Calculated properties

compound, symmetry, method, result
Cu2CdGeTe2S2, C2, r2SCAN+rVV10, density 5.57 g/cm³; energy above competing phases 40 meV/atom; cohesive energy 3.42 eV/atom
Pd13Ge2, P-1, r2SCAN meta-GGA, density 11.31 g/cm³; energy above competing phases 32 meV/atom; cohesive energy 4.28 eV/atom; states at Fermi level 0.65 per eV per atom